DFT results

* Mg2ZnCdSe4 in I-4: MACE-MPA-0 (machine-learned potential) bulk modulus B 46 GPa